amorphous WO3 with 4.1 OH per nm² (a model of tungsten's native oxide), carrying the product of Ru(PhEt)(Et-chd) → Ru(PhEt)* + Et-chd, reaction Ru(PhEt)* + H2 → Ru(H2)* + PhEt, at a gas pressure of 10 Pa, in a 1.46 nm² simulation cell by transition-state theory on rev-vdW-DF2//r2SCAN+rVV10 (remark: not checked against measurements; a lower path may exist; a spin crossing wasn't calculated; its electronic state is in doubt; one patch of a glass that a learned potential made; the precursor's own reaction is doubtful; the products lie above the transition state; the saddle covers only an earlier part of the step) => Arrhenius activation energy of the reaction from the adsorbed state (250 °C) 0.44 eV, log10 of the rate constant of the reaction from the adsorbed state in s⁻¹ (250 °C) 8.2, log10 of the reaction probability per collision (250 °C) -17.7
pristine Cu(111), reaction Ru(EtCp)2 → C14H17Ru* + H* (by C-H scission; Ru(EtCp)2 = bis(ethylcyclopentadienyl)ruthenium) at a full inhibitor layer of butyl(dimethylamino)dimethylsilane (bound by SiMe2(nBu)(NMe2) → SiC8H20N* + ½ H2; 1.3 per nm²), at a gas pressure of 10 Pa, in a 1.48 nm² simulation cell by transition-state theory on r2SCAN+rVV10 (remark: not checked against measurements; an unconfirmed saddle; with estimated vibrations) => Arrhenius activation energy of the reaction from the adsorbed state (250 °C) 1.69 eV, log10 of the prefactor of the reaction from the adsorbed state in s⁻¹ (250 °C) 13.9, log10 of the rate constant of the reaction from the adsorbed state in s⁻¹ (250 °C) -2.4, log10 of the reverse rate constant in s⁻¹ (250 °C) 0.6, log10 of the reaction probability per collision (250 °C) -13.1
non-crystalline HfO2 with 6.7 surface OH groups per square nanometer, reaction O-H* + InMe3 → O-InMe2* + CH4 (InMe3 = trimethylindium) at a full inhibitor layer of (dimethylamino)trimethylsilane (bound by SiMe3(NMe2) + H* → SiC3H9* + C2H7N; 2.5 per nm²), at a gas pressure of 10 Pa, in a 1.19 nm² simulation cell by transition-state theory on HSE06-D3(BJ)//r2SCAN+rVV10 (remark: not checked against measurements; one patch of a glass that a learned potential made; with estimated vibrations) => Arrhenius activation energy of the reaction from the adsorbed state (250 °C) 0.60 eV, log10 of the rate constant of the reaction from the adsorbed state in s⁻¹ (250 °C) 7.3, log10 of the reverse rate constant in s⁻¹ (250 °C) 2.1, log10 of the reaction probability per collision (250 °C) -5.9
methylated amorphous SiO2 (a model of SiOCH), with 2.8 Si-CH3 and 1.4 OH per nm², carrying the product of O-H* + Mo(PhEt)2 → O-Mo(PhEt)(PhEt·H)*, reaction Mo(PhEt)(PhEt·H)* + H2 → MoH(PhEt)* + PhEt·H2, at a gas pressure of 10 Pa, in a 1.45 nm² simulation cell by transition-state theory on rev-vdW-DF2//r2SCAN+rVV10 (remark: not checked against measurements; a lower path may exist; one patch of a glass that a learned potential made; the precursor's own reaction is doubtful; the slab may have a lower form) => Arrhenius activation energy of the reaction from the adsorbed state (250 °C) 0.88 eV, log10 of the rate constant of the reaction from the adsorbed state in s⁻¹ (250 °C) 1.8, log10 of the reverse rate constant in s⁻¹ (250 °C) 11.3, log10 of the reaction probability per collision (250 °C) -11.3
clean TiN(100), reaction MoO2Cl2 → MoO2Cl2* (between the inhibitors) at a full inhibitor layer of isopropanol (bound by iPrOH → C3H7O* + ½ H2; 5.0 per nm²), less one molecule per cell,, at a gas pressure of 10 Pa, in a 1.78 nm² simulation cell by transition-state theory on optB88-vdW//r2SCAN+rVV10 (remark: not checked against measurements; a lower path may exist; from a constrained structure, not a true saddle; the top may be a constrained point on the way into the layer; with estimated vibrations) => Arrhenius activation energy of the reaction from the adsorbed state (400 °C) 0.73 eV, log10 of the rate constant of the reaction from the adsorbed state in s⁻¹ (400 °C) 9.4, log10 of the reverse rate constant in s⁻¹ (400 °C) -5.5, log10 of the reaction probability per collision (400 °C) 0.0
bare W(110), reaction Zr(NMe2)4 → C8H23N4Zr* + H* (by C-H scission; Zr(NMe2)4 = tetrakis(dimethylamido)zirconium) at a full inhibitor layer of butanethiol (bound by BuSH → C4H9S* + ½ H2; 6.1 per nm²), less one molecule per cell,, 1.48 nm² cell, gas at 10 Pa by transition-state theory on r2SCAN+rVV10 (remark: not checked against measurements; from a constrained structure, not a true saddle; the reference layer relaxed to a lower form; with estimated vibrations) => Arrhenius activation energy of the reaction from the adsorbed state (250 °C) 3.79 eV, log10 of the prefactor of the reaction from the adsorbed state in s⁻¹ (250 °C) 8.0, log10 of the rate constant of the reaction from the adsorbed state in s⁻¹ (250 °C) -28.6, log10 of the reaction probability per collision (250 °C) -41.9
hydroxylated monoclinic ZrO2(-111), with 4.5 bridging OH per nm², carrying the product of O-H* + Mo(MeCp)(CO)2(NO) → O-Mo(CO)2(NO)* + MeCpH, reaction Mo(CO)2(NO)* + H2 → Mo(CO)(NO)(H2)* + CO (with further changes of bonds, with the co-reactant's H-H bond parted), at a gas pressure of 10 Pa, in a 1.33 nm² simulation cell by transition-state theory on HSE06-D3(BJ)//r2SCAN+rVV10 (remark: not checked against measurements; the reference surface relaxed to a lower form) => Arrhenius activation energy of the reaction from the adsorbed state (250 °C) 0.88 eV, log10 of the rate constant of the reaction from the adsorbed state in s⁻¹ (250 °C) 1.6, log10 of the reverse rate constant in s⁻¹ (250 °C) 12.3, log10 of the reaction probability per collision (250 °C) -10.3
pristine Mo(110), reaction HfCp2Me2 → HfC6H8* + C5H5* + CH3* (in which further bonds part too; HfCp2Me2 = bis(cyclopentadienyl)dimethylhafnium), at a gas pressure of 10 Pa, in a 1.12 nm² simulation cell by transition-state theory on r2SCAN+rVV10 (remark: this method missed its lab check on sticking probabilities; a higher saddle may lie on the way; other bonds change too; the adsorbed molecule has a nearly broken bond; the saddle covers only part of the step; with estimated vibrations) => Arrhenius activation energy of the reaction from the adsorbed state (250 °C) 0.06 eV, log10 of the prefactor of the reaction from the adsorbed state in s⁻¹ (250 °C) 12.7, log10 of the rate constant of the reaction from the adsorbed state in s⁻¹ (250 °C) 12.2
bare Ru(0001), reaction [C6H9]* + RuO4 → [C6H9]O2RuO2* at a full inhibitor layer of 1-hexyne (bound by BuCCH → C6H9* + ½ H2; 6.3 per nm²), less one molecule per cell,, 1.57 nm² cell, gas at 10 Pa by transition-state theory on r2SCAN+rVV10 (remark: not checked against measurements; from a constrained structure, not a true saddle; the adsorbed precursor is ionized, so this holds only at about one per cell; the rate leaves out the wait in a deeper state, so may be far too fast; the top may be a constrained point on the way into the layer; with estimated vibrations) => Arrhenius activation energy of the reaction from the adsorbed state (250 °C) 0.23 eV, log10 of the prefactor of the reaction from the adsorbed state in s⁻¹ (250 °C) 12.1, log10 of the rate constant of the reaction from the adsorbed state in s⁻¹ (250 °C) 9.9
a-Si3N4 surface bearing 4.3 NH2 groups and 4.3 NH groups per nm², reaction [C8H17O3P]H* + Ru(EtCp)2 → [C8H17O3P]Ru(EtCp)* + EtCpH (Ru(EtCp)2 = bis(ethylcyclopentadienyl)ruthenium) at a full inhibitor layer of octylphosphonic acid (bound by OctPO3H2 + NH2* → PC8H18O3* + NH3; 4.3 per nm²), less one molecule per cell,, at a gas pressure of 10 Pa, in a 1.16 nm² simulation cell by transition-state theory on optB88-vdW//r2SCAN+rVV10 (remark: not checked against measurements; from a constrained structure, not a true saddle; its edge-sharing tetrahedra may be unusually reactive; one patch of a glass that a learned potential made; the reference layer relaxed to a lower form; the slab has a lower form; with estimated vibrations) => Arrhenius activation energy of the reaction from the adsorbed state (250 °C) 1.67 eV, log10 of the rate constant of the reaction from the adsorbed state in s⁻¹ (250 °C) -3.1, log10 of the reverse rate constant in s⁻¹ (250 °C) 10.4, log10 of the forward rate per site in s⁻¹, ignoring the reverse reaction (250 °C) -10.1
bare NiSi(010) slab cut from the Pnma cell with b as its shortest edge, reaction Mo(CO)6 → Mo(CO)5* + CO*, at a gas pressure of 10 Pa, in a 1.13 nm² simulation cell by transition-state theory on rev-vdW-DF2//r2SCAN+rVV10 (remark: this method missed its lab check on sticking probabilities; a lower path may exist; the slab has a lower form) => Arrhenius activation energy of the reaction from the adsorbed state (250 °C) 1.04 eV, log10 of the rate constant of the reaction from the adsorbed state in s⁻¹ (250 °C) 4.9, log10 of the reverse rate constant in s⁻¹ (250 °C) -3.1, log10 of the forward rate per site in s⁻¹, ignoring the reverse reaction (250 °C) -0.3
fluorine-functionalized amorphous Al2O3 at a coverage of 7.2 F/nm², reaction Ru(EtCp)2 → Ru(EtCp)* + EtCp* (Ru(EtCp)2 = bis(ethylcyclopentadienyl)ruthenium), at a gas pressure of 10 Pa, in a 1.11 nm² simulation cell by transition-state theory on optB88-vdW//r2SCAN+rVV10 (remark: r2SCAN+rVV10 missed its lab check on sticking probabilities; an unconfirmed saddle; crowded by its periodic images; one patch of a glass that a learned potential made; the saddle may be that of another motion; the slab has a lower form; with estimated vibrations) => Arrhenius activation energy of the reaction from the adsorbed state (250 °C) 3.30 eV, log10 of the rate constant of the reaction from the adsorbed state in s⁻¹ (250 °C) -18.9, log10 of the reverse rate constant in s⁻¹ (250 °C) 9.9, log10 of the forward rate per site in s⁻¹, ignoring the reverse reaction (250 °C) -20.0